{"formula": "BaAu4Ge3", "sg": "P4/mmm", "xc": "r²SCAN", "Ge 4p orbital occupancy per atom": 3.1, "normalized first moment of the occupied Ge 4p projected density of states about EF [eV]": -3.41}
{"formula": "rhombohedral MgNi4Ga3", "sg": "No. 166", "xc": "r²SCAN", "C11 [GPa]": 261, "C12 [GPa]": 112, "C13 [GPa]": 86.3, "C33 [GPa]": 251, "C44 [GPa]": 45.2, "C14 [GPa]": -29.2}
{"formula": "tetragonal Ca4ScS5", "sg": "No. 139", "xc": "r²SCAN", "elastic shear modulus [GPa]": 47.6, "Young's modulus [GPa]": 116, "Poisson's ratio (μ)": 0.21, "D_calc [g/cm^3]": 2.78, "K [GPa]": 67.4, "elastic anisotropy (universal index)": 0.37}
{"formula": "rhombohedral Nb7Ir6", "sg": "No. 166", "xc": "r²SCAN", "Nb 4d orbital occupancy per atom": 4.2, "normalized first moment of the occupied Nb 4d projected density of states about EF [eV]": -2.48, "Ir 5d orbital occupancy per atom": 7.8, "normalized first moment of the occupied Ir 5d projected density of states about EF [eV]": -3.63}